Calculated properties

reaction NH2* → NH* + H* on Ru(10-15) precovered with 8.9 NH per nm², simulation cell of 1.35 nm² in the surface plane; harmonic transition-state theory on RPBE//rev-vdW-DF2 (remark: the layer rearranges into a higher form than its reference, and a lower one may exist); log10(k_rev/s⁻¹) at 300 °C, per site at unit coverages 9.1
elementary step H2* → 2H* on Mo(321) in the presence of 1.8 C6H6* per nm², simulation cell of 1.67 nm² in the surface plane; harmonic transition-state theory on optB88-vdW//rev-vdW-DF2 (remark: the same calculation in rev-vdW-DF2 missed its lab check on clean surfaces' barriers); log10(k_rev/s⁻¹) at 300 °C, per site at unit coverages 2.4; common logarithm of the reaction probability per surface collision from the gas phase at 300 °C, layer blocking not included -0.2
reaction Ir(MeCp)(cod)* + O* → Ir(cyclo[CCH2CH2CHCHCH2CH2CH])(MeCp)* + OH* on Ir(111), cod: 1,5-cyclooctadiene; harmonic transition-state theory on r2SCAN+rVV10//rev-vdW-DF2 (remark: the same calculation in rev-vdW-DF2 missed its lab check on barriers; an adsorbate's ring lies on the surface, and has nearly left its metal; a lower path, on which other bonds change too, may exist); log10(k_rev/s⁻¹) at 300 °C, per site at unit coverages -17.9